Simulation summary

| formula | space group | case | method | remark | result | measured |
|---|---|---|---|---|---|---|
| baddeleyite (ZrO₂) | - | Cu substitutional on Zr, charge 0, spin 1/2, about C1 symmetry, nucleus: O with 2 Zr at 2.08 to 2.11 Å and 1 O at 2.38 Å, with the most spin | HSE06 | - | p-projected spin magnetization within the atom's PAW sphere 0.645 electrons | - |
| W2C | P-31m | interstitial Ni | r2SCAN | not checked against measurements | impurity formation energy of Ni with μ_Ni = E_bulk(Ni) 2.37 eV | - |
| gas-phase dissociation FeCpMe(CO)⁻ → FeMe(CO)⁻ + Cp | - | - | ωB97M-V//ωB97X-D3(BJ) | not checked against measurements; spin-contaminated | dissociation energy D_0 3.06 eV | - |
| the gas-phase dissociation OAc⁻ → CH3CO + O⁻ | - | parent molecule: the neutral radical of the acetato ligand | ωB97M-V//ωB97X-D3(BJ) | not checked against measurements | dissociation energy D_0 6.13 eV | - |
| TiN (100), bare | - | MoOCl4 adsorbed, 1.16 nm² cell, gas at 10 Pa | transition-state theory on r2SCAN+rVV10 | not checked against measurements; the adsorbed molecule has a nearly broken bond | lg θeq for molecular adsorption at 250 °C, with no reactions considered 0.0 | - |
| surface reaction CH₂C(C)CH_ads → CH₂C(C)C_ads + H_ads on single-crystal Ru(0001) | - | - | RPBE//rev-vdW-DF2 | - | Ea from the adsorbed reactant 0.88 eV | - |
| InGaZnO₄ (amorphous, low density, 4.75 g/cm³) | - | O atom (neighbours Ga at 1.83 Å (which has 4 O), Zn at 1.96 Å (4 O), In at 2.11 Å (3 O); 1.76 Å from the defect) at an O vacancy (charge +1; the missing O was bonded to 1 In, 1 Ga and 2 Zn; nearest metals Zn at 2.1 Å, Ga at 2.2 Å, In at 2.4 Å, Zn at 2.9 Å and Zn at 2.9 Å) | LAK on r2SCAN geometries | a learned potential made the glass; this form is never the stable one in HSE06 | l = 0 component of the spin population in the atom's PAW augmentation sphere 0.008 electrons; p-projected spin density integrated over the atomic PAW sphere 0.058 electrons | - |
| a shorted capacitor of wurtzite AlN (0001) between Al(111) electrodes | - | 8 cation planes thick, fcc Al strained to fit the film, abrupt single-domain model | LDA on r2SCAN+rVV10 geometries | the same calculation in HSE06 missed its lab check; an electrode reconstructed | electron SBH at the interface on the tail side of the polarization vector 1.90 eV; n-type Schottky barrier with polarisation pointing towards the interface 1.97 eV; depth of the valence-band maximum below the electrode Fermi level (P away from the interface) 2.42 eV; hole Schottky barrier height with polarization pointing toward the interface 2.36 eV | - |
| Mo₂N | I4₁/amd | - | r2SCAN | - | bulk modulus K 318 GPa | Mo2N (phase not stated): bulk modulus = 301 GPa |
| one He atom on free-standing monolayer 1H-WSe2 with two Se vacancies, one in each face and as close as they can be | - | at the transition state for passing through | r2SCAN+rVV10 | bonds of the sheet break open | distance from the centre plane of the sheet 0.34 Å; in-plane distance from the defect centre 1.31 Å; net atomic charge of He from Bader analysis -0.13 e; shortest distance between the guest He and the W atoms of the sheet 1.83 Å; aperture widening (avg. in-plane shift of nearest atoms away from guest) 0.35 Å; maximum displacement of the membrane atoms 0.41 Å | - |
| Cu | Fm-3m | A step (close-packed, with a square microfacet) on the (111) surface, unreconstructed, one layer high, from the vicinal (223) surface with terraces 10.2 Å wide, mean over the Cu atoms with 9 neighbours within 3.03 Å | PBEsol | - | outward relaxation perpendicular to the vicinal surface relative to the bulk-terminated position -0.05 Å; average bond length change relative to bulk -0.7 %; occupied d-band center relative to the Fermi level -2.60 eV | - |
| Si–O bond cleavage in the silicon cluster model Si(SiH₃)₃-OH by H₃PO₄ in aqueous solution | - | 3 further explicit waters, etchant at 1 mol/L, direct path with no adduct | ωB97M-V/SMD//B3LYP-D4 | this method missed its lab check | gas-phase electronic energy term in the Gibbs free energy barrier ΔG‡ at 25 °C -58.3 kJ/mol; continuum solvation contribution to the Gibbs energy of activation at 25 °C 59.3 kJ/mol; ΔZPE term of the free-energy barrier ΔG‡ at 25 °C 0.6 kJ/mol; thermal enthalpy contribution to the Gibbs free energy of activation at 25 °C -1.2 kJ/mol; entropy correction (-TΔS) to the Gibbs activation energy at 25 °C 57.0 kJ/mol | - |
| bilayer of MoSSe (Se-Mo-S from the bottom) on WSe2 midway between AbA BcB and AbA CaC stacking | - | sites lettered from the bottom, anions in capitals, strained to a common lattice | rev-vdW-DF2 | not checked against measurements; sensitive to the choice of valence shells | total energy minus that of the AbA BcB stacking sequence 16.03 meV per unit cell; vdW gap d_vdW (atomic plane to atomic plane) 3.312 Å | - |
| Si3Ge (P-4m2) with In on 2.08% of the Ge sites (2.5×10²⁰ cm⁻³) | - | ordered alloy, periodic array of neutral dopants, at the undoped r2SCAN lattice, no spin-orbit coupling | TASK on r2SCAN geometries | not checked against measurements | energy of the conduction valley at 0.33 of the way from Γ to Z relative to the band edge (undoped host) 0.254 eV; change on doping in the energy of the conduction valley at 0.33 of the way from Γ to Z relative to the band edge -0.009 eV | - |
| reaction Mo((CH3)3CN)2(N(CH3)2)* → Mo((CH3)3CN)2* + N(CH3)2* on Mo(111) | - | - | rev-vdW-DF2 | this method puts whole depositions too far uphill | reaction energy at infinite separation of the adsorbed species -0.87 eV | - |
| wurtzite AlN containing 8.33 at.% indium relative to total cations | - | (0001) film at +3% biaxial strain, one quasi-random Al44In4N48 cell | HSE06 on r2SCAN+rVV10 geometries | this method missed its lab check | calculated bandgap energy (counting any defect levels) 4.28 eV | - |
| amorphous Si₄₄N₆₂H₂₆ (a model of SiN:H at 20 at.% H concentration) | - | reaction Si-N + CH3OH → Si-OCH3 + H-N of one molecule with one Si-N bond, at one 1.76 Å bond picked as typical, with the attacked Si bonded to 4 N, and the leaving N to 1 H and 2 Si at angles of 103° and 121° to the bond, in the product | r2SCAN+rVV10 | the glass is a bond-switching model; the attacked bond doesn't fully break | interatomic distance from the attacked Si center to the leaving-group N 1.91 Å; r(Si_attacked–O_molecule) 1.78 Å; d(O_molecule–H_transferred) 2.09 Å; distance between the leaving N and the transferred H 1.02 Å | - |
| a free-standing (100) film of 6 cation layers cut from polar orthorhombic (Pca21) HfO2 | - | polar axis c, with 1 HCl taken up on each face per 25 Å² cell | r2SCAN+rVV10 | not checked against measurements | eff. coordination no., cation layer 1 from the surface, avg. of both faces 6.1; eff. coordination no., cation layer 2 from the surface, avg. of both faces 6.6; eff. coordination no., cation layer 3 from the surface, avg. of both faces 6.7 | - |
| a-Al₂O₃ with a surface OH coverage of 7.2 per nm² | - | reaction O-H* + SiMe2(tBu)(NMe2) → O-SiMe2(tBu)* + HNMe2 (SiMe2(tBu)(NMe2) = (tert-butyl)(dimethylamino)dimethylsilane), 1.11 nm² cell, gas at 10 Pa | transition-state theory on optB88-vdW//r2SCAN+rVV10 | r2SCAN+rVV10 missed its lab check on sticking probabilities; one patch of a glass that a learned potential made; the saddle may be that of another motion; the slab has a lower form | Arrhenius activation energy at 250 °C, relative to the adsorbed state 1.30 eV; decadic logarithm of the rate coefficient in s⁻¹ for reaction out of the adsorbed state at 250 °C -1.5; log10(k_−1/s⁻¹) for the reverse step at 250 °C -5.5; decadic logarithm of the reaction probability per incident molecule at 250 °C -9.4 | - |
| Mo₃Al | Pm3̄n | Ni substitutional on Al | PBEsol + defect scattering theory | not checked against measurements | residual resistivity per atomic percent in the dilute limit 14.6 μΩ cm per at.% | - |
| CHC(C)OH/Rh(211) | - | - | RPBE//rev-vdW-DF2 | the same calculation in rev-vdW-DF2 missed its lab check | formation energy referenced to gas-phase CH₄, H₂O and H₂ 4.09 eV | - |
| Al | Fm-3m | Co on Al's site | r2SCAN | - | point-defect relaxation volume from a 216-site supercell calculation -11.9 Å3; d_min(defect–Al) 2.73 Å | - |
| surface reaction Al(CH₃)BrCl* → Al(CH₃)Br* + Cl* on the Al-terminated γ-TiAl(110) surface | - | - | harmonic transition-state theory on rev-vdW-DF2 | this method missed its lab check on barriers | log10(k1/s⁻¹), forward step, T = 200 °C 10.6; log10(k1/s⁻¹), forward step, T = 300 °C 11.0; log10(k1/s⁻¹), forward step, T = 400 °C 11.2; log10 of the backward rate constant in site⁻¹ s⁻¹ at 300 °C and unit coverages 12.1; reactive sticking coefficient at 300 °C (log10) 0.0 | - |
| the aqueous equilibrium [TaO(OH)3(H2O)2] + C5H2F6O2 ⇌ [Ta(C5HF6O2)(OH)4] + 2 H2O | - | ligand, in any protonation state: hexafluoroacetylacetonate | ωB97M-V/SMD//B3LYP-D4 with 12 explicit outer waters | not checked against measurements, and ωB97M-V/SMD's mean absolute error on binding constants is 1.8 log units | decadic logarithm of Keq at 25 °C 7.8; standard Gibbs free energy change for the reaction at 25 °C -44.3 kJ/mol | - |